Relaxed structures from a DFT study of the aqueous equilibrium [Sn(C2H3N3)(H2O)3]²⁺ + C2H3N3 ⇌ [Sn(C2H3N3)2(H2O)3]²⁺; ligand, in any protonation state: 1,2,4-triazole

They can include metastable forms and fragments. Learned potentials proposed many of the starting structures.

A dissolved species (4 C, 10 H, 6 N, 2 O and 1 Sn atoms, charge +2, singlet), relaxed in B3LYP-D4 in a continuum of water:
23
pbc="F F F"
Sn -0.426 0.52 2.082
C -2.541 -0.329 -1.645
N -2.417 1.008 -1.871
C -1.753 1.518 -0.814
N -1.485 0.529 0.016
N -1.98 -0.635 -0.502
H -3.035 -1.022 -2.324
H -1.486 2.564 -0.682
C 1.779 -1.553 0.672
N 2.824 -1.519 -0.179
C 2.98 -0.219 -0.553
N 2.075 0.52 0.039
N 1.321 -0.323 0.807
H 1.387 -2.445 1.154
H 3.748 0.133 -1.24
O -1.09 -1.819 1.748
O 0.543 2.511 1.014
H -2.76 1.528 -2.681
H 3.388 -2.316 -0.48
H -1.562 -1.79 0.877
H -1.75 -2.096 2.406
H 0.945 3.103 1.671
H 1.293 2.132 0.488

A dissolved species (4 C, 12 H, 6 N, 3 O and 1 Sn atoms, charge +2, singlet), relaxed in B3LYP-D4 in a continuum of water:
26
pbc="F F F"
Sn -1.299 0.866 -1.153
C -0.314 -1.553 2.355
N -0.365 -2.607 1.496
C -0.664 -2.1 0.282
N -0.788 -0.794 0.403
N -0.57 -0.444 1.706
H -0.092 -1.639 3.417
H -0.777 -2.678 -0.632
C 3.127 0.505 -1.299
N 3.135 1.617 -0.514
C 1.842 1.954 -0.315
N 1.085 1.084 -0.951
N 1.89 0.17 -1.572
H 4.024 -0.011 -1.638
H 1.498 2.8 0.276
O -1.044 2.101 0.96
O -3.65 0.16 0.144
O -0.325 -1.028 -2.576
H -1.892 2.489 1.235
H 0.642 -0.851 -2.442
H -4.312 0.863 0.049
H -0.209 -3.591 1.722
H -0.859 1.37 1.604
H 3.954 2.104 -0.148
H -0.499 -0.847 -3.514
H -3.537 0.06 1.103

A dissolved species (4 C, 8 H, 6 N, 1 O and 1 Sn atoms, charge +2, singlet), relaxed in B3LYP-D4 in a continuum of water:
20
pbc="F F F"
Sn 1.141 0.468 -1.947
C -1.983 -2.046 -0.247
N -2.827 -1.051 -0.638
C -2.065 -0.101 -1.215
N -0.81 -0.505 -1.172
N -0.753 -1.728 -0.565
H -2.302 -2.959 0.252
H -2.431 0.833 -1.638
C 1.143 0.691 1.359
N 1.256 1.316 0.183
C 1.486 2.627 0.503
N 1.515 2.829 1.802
N 1.298 1.599 2.318
H 0.958 -0.368 1.527
H 1.627 3.414 -0.237
O 1.867 -1.446 -0.938
H 2.397 -2.04 -1.499
H 1.27 1.447 3.328
H -3.842 -1.028 -0.522
H 1.055 -1.951 -0.655

A dissolved species (4 C, 10 H, 6 N, 2 O and 1 Sn atoms, charge +2, singlet), relaxed in B3LYP-D4 in a continuum of water:
23
pbc="F F F"
Sn -1.726 0.395 1.306
C -0.56 -2.195 -2.016
N -0.995 -1.171 -2.8
C -1.424 -0.202 -1.967
N -1.255 -0.623 -0.728
N -0.714 -1.878 -0.754
H -0.152 -3.129 -2.398
H -1.831 0.759 -2.273
C 2.365 1.771 0.633
N 2.706 0.784 1.507
C 1.558 0.182 1.876
N 0.563 0.78 1.25
N 1.066 1.782 0.467
H 3.079 2.439 0.155
H 1.478 -0.654 2.566
O -0.805 -1.795 1.938
O -1.487 2.319 -0.198
H -1.473 -2.343 2.384
H -0.509 2.48 -0.195
H 3.647 0.544 1.824
H -0.998 -1.139 -3.821
H -0.638 -2.223 1.061
H -1.894 3.116 0.182

A dissolved species with 12 outer waters (4 C, 34 H, 6 N, 14 O and 1 Sn atoms, charge +2, singlet), relaxed in B3LYP-D4 in a continuum of water:
59
pbc="F F F"
Sn 0.126 -1.871 1.882
C -2.264 -0.631 -1.553
N -2.093 0.629 -1.072
C -1.359 0.502 0.05
N -1.096 -0.779 0.239
N -1.667 -1.499 -0.772
H -2.819 -0.868 -2.459
H -1.041 1.324 0.684
C 2.063 -3.056 -0.536
N 2.921 -2.634 -1.484
C 3.006 -1.284 -1.337
N 2.24 -0.884 -0.35
N 1.646 -2.008 0.152
H 1.763 -4.088 -0.375
H 3.625 -0.641 -1.96
O -0.773 -3.682 0.571
O 1.308 0.232 1.928
H -2.468 1.527 -1.484
H 3.422 -3.232 -2.195
H -1.249 -3.219 -0.159
H -1.467 -4.174 1.097
H 0.811 1.084 2.146
H 1.729 0.325 1.044
O -2.396 7.226 -0.204
H -1.412 7.13 -0.154
H -2.575 7.572 -1.092
O -2.557 -5.028 2.037
H -3.339 -4.505 2.27
H -2.906 -5.81 1.543
O 4.202 -4.128 -3.36
H 3.565 -4.634 -3.923
H 4.812 -4.791 -3.003
O -2.949 4.593 0.087
H -3.583 4.456 0.807
H -2.858 5.577 -0.024
O 2.199 3.147 4.353
H 2.663 2.282 4.234
H 2.809 3.811 3.999
O -3.486 -7.222 0.656
H -2.916 -7.998 0.776
H -3.5 -7.077 -0.304
O 2.411 -5.492 -4.94
H 1.588 -5.708 -4.472
H 2.125 -4.965 -5.703
O -0.306 3.982 0.419
H -0.048 3.439 -0.342
H -1.283 4.111 0.325
O 0.108 2.442 2.676
H -0.002 3.053 1.91
H 0.813 2.829 3.247
O -3.114 2.944 -2.084
H -2.566 3.336 -2.781
H -3.095 3.597 -1.34
O 0.281 6.682 0.116
H 0.191 5.702 0.189
H 0.838 6.828 -0.664
O 3.209 0.605 3.936
H 2.611 0.376 3.187
H 4.104 0.565 3.565

A dissolved species with 12 outer waters (4 C, 36 H, 6 N, 15 O and 1 Sn atoms, charge +2, singlet), relaxed in B3LYP-D4 in a continuum of water:
62
pbc="F F F"
Sn 0.353 1.032 -0.727
C 1.154 -0.486 3.286
N 0.904 -1.702 2.733
C 0.637 -1.47 1.433
N 0.723 -0.172 1.21
N 1.049 0.455 2.377
H 1.405 -0.331 4.334
H 0.392 -2.231 0.697
C 4.746 0.647 -0.822
N 4.756 1.835 -0.162
C 3.462 2.179 0.005
N 2.703 1.242 -0.529
N 3.509 0.271 -1.055
H 5.642 0.101 -1.109
H 3.112 3.081 0.502
O 0.481 2.753 1.049
O -1.927 -0.367 -0.127
O 1.186 -1.053 -1.588
H -0.468 2.983 1.224
H 2.159 -0.908 -1.652
H -2.654 0.068 -0.6
H 0.914 -2.639 3.218
H 0.766 2.214 1.825
H 5.596 2.376 0.153
H 0.83 -1.199 -2.503
H -2.101 -0.166 0.825
O -2.166 3.119 1.493
H -2.796 3.016 0.728
H -2.481 3.886 1.996
O -0.133 -1.465 -3.899
H -0.541 -0.691 -4.368
H 0.2 -2.055 -4.592
O -5.036 0.532 1.035
H -5.124 -0.304 0.552
H -4.246 0.411 1.606
O 2.773 -5.701 2.686
H 2.463 -5.993 1.814
H 2.993 -6.523 3.153
O -4.125 -0.885 -2.784
H -3.406 -1.514 -2.521
H -4.79 -0.955 -2.082
O -1.981 -2.431 -2.022
H -1.316 -2.149 -2.69
H -1.815 -1.856 -1.246
O -2.564 0.542 2.359
H -2.356 1.498 2.23
H -2.19 0.287 3.215
O 7.015 3.212 0.65
H 7.055 4.131 0.34
H 7.104 3.275 1.615
O 0.971 -4.108 4.008
H 0.113 -4.559 4.036
H 1.58 -4.731 3.54
O -2.906 1.541 -2.896
H -2.077 1.442 -2.403
H -3.357 0.658 -2.814
O -1.377 0.634 -5.11
H -1.951 1.051 -4.429
H -0.787 1.342 -5.41
O -3.991 2.646 -0.451
H -4.419 1.867 -0.023
H -3.664 2.32 -1.315
